## InGaZnO4 [P2/m], Li on Zn's site next to Si on Ga's site, Ga and Zn ordered in rows, charge +1, spin 1/2, about C1 symmetry, nucleus: Zn with 4 O at 1.97 to 2.03 Å, 2.03 Å from the atom with the most spin
PBEsol on HSE06 geometries results
⁶⁷Zn quadrupolar coupling constant C_Q: 9.47 MHz
∫(ρ↑ − ρ↓) dV over the atom's Voronoi cell: 0.011 electrons

## zincite (zinc(II) oxide), complex of N on the O site and interstitial Zn (N(O)–Zn(i)), charge +2, spin 1/2, about C1 symmetry, nucleus: Zn with 3 O at 1.95 to 1.97 Å and 1 N at 2.09 Å, 2.09 Å from the atom with the most spin
r²SCAN on HSE06 geometries results
⁶⁷Zn quadrupolar coupling constant C_Q: 15.9 MHz
∫(ρ↑ − ρ↓) dV over the atom's Voronoi cell: 0.042 electrons